Calculated properties

hybrid DFT (HSE06) run on ZnCu2GeS2Se2 in Fmm2, No. 42, Ar_i^{0} center, 40-atom cell, chemical potentials of the pure elements (remark: doubtful: it includes the strain energy of another functional's geometry) finished: formation energy E_f = 3.93 eV
r2SCAN+SOC run on AlZn4Sr2Ge3 in P-4m2, No. 115, Vac_Ge^{0} center (4-fold site), 30-atom cell, chemical potentials of the pure elements (remark: doubtful: it includes the strain energy of another functional's geometry) finished: formation energy E_f = 1.23 eV
r2SCAN+rVV10 run on Ag3Rb2FrSb2 in R-3m, No. 166, Rb_Ag^{0} center, 32-atom cell, chemical potentials of the pure elements finished: formation energy E_f = 0.86 eV
vdW-DF2 run on Ga7P3AsSb3 in P1, neutral Ga vacancy (site 2 of 7), 42-atom cell, from the pure elements (remark: doubtful: it includes the strain energy of another functional's geometry) finished: formation energy E_f = 0.91 eV